When a polar o-phase (Pca21) Hf0.5Zr0.5O2 (001) film with 8 layers of metal ions and vacuum on both sides (1 × (F⁻ adsorbate on the positive side, substitutional F at an O site on the negative side) per 26 Å² cell, Hf and Zr occupying alternate planes, polar along c) is calculated with HSE06 on r²SCAN+rVV10 geometries (remark: not checked against measurements; rough, as the bare film leaves this phase), the energy change relative to the clean slab per surface charge pair added, with HF uptake and H2O release (negative if favourable) is -1.511 eV.

When a polar o-phase (Pca21) ZrO2 (011) film with 12 layers of metal ions and vacuum on both sides (polar c axis, F⁻ adsorption on the positive face and F-for-O substitution on the negative face, 1 of each per 38 Å² surface cell) is calculated with one-shot HSE06 on r²SCAN+rVV10 orbitals and geometries (remark: not checked against measurements; rough, as the bare film leaves this phase), the energy change relative to the clean slab per surface charge pair added, with HF uptake and H2O release (negative if favourable) is -1.972 eV.

When a polar o-phase (Pca21) HfO2 (001) film with 6 layers of metal ions and vacuum on both sides (polar axis c, with 1 × (3 O replaced by 2 N) on each face per 26 Å² cell, faces named by its polarization as cut) is calculated with r²SCAN+rVV10 (remark: not checked against measurements; the film left that phase as it relaxed, and what it became depends on the search; rough, as the bare film leaves this phase), the net energy cost per swap of 3 O in the bare film for 2 N, supplied by NH3 with loss of H2O (negative if downhill) is 5.828 eV.